Calculated properties

DFT-r2SCAN gives a near-interface O vacancy with added SH, for a-Al2O3 on a-InGaZnO4 (0.6 Å into the amorphous Al2O3 from interface 1) (remark: one site in one model; the passivant doesn't stay bonded at the defect; this method missed its lab check) a O-H bond length (charge state +3) of 0.978 Å, a harmonic O-H stretch wavenumber (charge state +3) of 3503 cm-1, an anharmonic O-H stretch wavenumber (charge state +3) of 3280 cm-1, a harmonic O-D stretch wavenumber (charge state +3) of 2550 cm-1 and an anharmonic O-D stretch wavenumber (charge state +3) of 2432 cm-1.
DFT-r2SCAN gives defect complex of an oxygen vacancy and an added hydrogen atom near the a-SiO2/a-InGaZnO4 heterointerface (model 2) (5.7 Å into the amorphous SiO2 from interface 2) (remark: one site in one model; the passivant doesn't stay bonded at the defect; its depth differs with its charge; this method missed its lab check) a O-H bond length (charge state +3) of 0.972 Å, a harmonic O-H stretch wavenumber (charge state +3) of 3557 cm-1, an anharmonic O-H stretch wavenumber (charge state +3) of 3304 cm-1, a harmonic O-D stretch wavenumber (charge state +3) of 2590 cm-1 and an anharmonic O-D stretch wavenumber (charge state +3) of 2456 cm-1.
DFT-r2SCAN predicts that near-interface Al_Zn plus H in an a-Al2O3/a-InGaZn4O7 stack (0.1 Å into the amorphous InGaZn4O7 from interface 1) (remark: one site in one model; the passivant doesn't stay bonded at the defect; its depth differs with its charge; this method missed its lab check) has a O-H bond length (charge state +2) of 0.978 Å, a harmonic O-H stretch wavenumber (charge state +2) of 3451 cm-1, an anharmonic O-H stretch wavenumber (charge state +2) of 3192 cm-1, a harmonic O-D stretch wavenumber (charge state +2) of 2513 cm-1 and an anharmonic O-D stretch wavenumber (charge state +2) of 2376 cm-1.